DFT results

DFT-r2SCAN gives a-InGaZnO₄ (cooled at 270 K/ps) with interstitial F (fluoride when the charge is -1, with F bonds of 1.99 Å to Zn, 2.09 Å to In and 2.36 Å to a second Zn, Fermi level at the CB minimum, μ_F taken from ½F₂) (remark: a learned potential made the glass; not checked against measurements; one site in one model) a formation energy in charge state -1 of -3.19 eV. optB88-vdW//rev-vdW-DF2 predicts that CH₃CHC(O)CHCHCHC on Rh(111) (remark: the same calculation in rev-vdW-DF2 missed its lab check) has a ΔE_f (vs. CH₄(g), H₂O(g), H₂(g)) of 5.95 eV.